Computed values

compound & symmetry & system & method & lowest plasmon energy (best-conducting or mean polarization) [eV] \\
\hline
orthorhombic YAuGa & Pnma & wavelength: 633, thickness: 10 & PBE, for the best-conducting or the mean polarisation & 12.63 \\
tetragonal LiSrBi2I & P4/nmm & - & r²SCAN, for the best-conducting or the mean polarisation & 14.22 \\